* rhombohedral Ca2Ga4O7S [#160]: DFT (PBEsol) cell volume per atom 12.4 Å^3/atom
* tetragonal NiTa2V [#123]: MACE-MPA-0 (machine-learned potential) cell volume per atom 15.1 Å^3/atom